Computed values

crystal	case	method	remark	core-level Ir 4f7/2 binding energy (from the Fermi level, calibrated to one measured line) [eV]	core-level Ir 4f7/2 binding-energy shift (relative to the substrate's own line) [eV]	initial-state part of the Ir 4f7/2 shift (relative to the substrate's own line) [eV]	final-state (screening) part of the Ir 4f7/2 shift (relative to the substrate's own line) [eV]
Ir(111) with a quarter monolayer of O adsorbed at fcc hollows in a (2×2) pattern	surface Ir atom (bonded to 9 Ir, and to C of the adsorbate; 1.2 Å below the adsorbate-free surface's top heavy atom) beside intact adsorbed HCHO, 0.98 nm⁻² coverage	r2SCAN ΔSCF on r2SCAN+rVV10 geometries	at best metastable, as a reacted form is lower	60.31	-0.49	-0.67	0.18